{"compound": "monoclinic Co4PdNi3", "space_group": "#12", "method": "PET-OMat-S (machine-learned potential)", "bulk modulus [GPa]": 183}
{"compound": "orthorhombic La3Zn2Sn2", "space_group": "#71", "method": "GGA-PBEsol", "bulk modulus [GPa]": 59}
{"compound": "monoclinic CuAlSTe", "space_group": "#9", "method": "GGA-PBEsol", "bulk modulus [GPa]": 72}
{"compound": "orthorhombic Nb2Mo5W", "space_group": "#71", "method": "GGA-PBEsol", "bulk modulus [GPa]": 261}
{"compound": "tetragonal V2MoGe2", "space_group": "#127", "method": "HSE", "bulk modulus [GPa]": 205}
{"compound": "hexagonal BaMgCu2", "space_group": "#194", "method": "GGA-PBEsol", "bulk modulus [GPa]": 40}
{"compound": "monoclinic Ag2CdSnTe3Se", "space_group": "#8", "method": "PET-OMat-S+D3(BJ) (machine-learned potential)", "bulk modulus [GPa]": 41}
{"compound": "Al3GaSb3As", "space_group": "R3m", "method": "r²SCAN", "bulk modulus [GPa]": 59}